double perovskite strontium aluminum tantalate, neutral Sr monovacancy (V<sub>Sr</sub>), 40 atoms per supercell, pure elements as reference; PET-OMAD-S (machine-learned potential); defect formation enthalpy ΔH<sub>f</sub>: 8.1 eV
Sn2Ge3Si7 (P3m1), neutral Ge vacancy (site 1 of 3), 36-atom cell, from the pure elements; r2SCAN; defect formation enthalpy ΔH<sub>f</sub>: 3.4 eV
rhombohedral CuAl (No. 166), neutral Al-on-Cu antisite (Al<sub>Cu</sub>), in the aluminum-rich limit, using a cell of 32 atoms; PBE; defect formation enthalpy ΔH<sub>f</sub>: 0.0 eV
MoSSe (Cm), neutral S vacancy (site 1 of 3), 27-atom cell, from the pure elements; LDA (remark: doubtful: it includes the strain energy of another functional's geometry); defect formation enthalpy ΔH<sub>f</sub>: 3.3 eV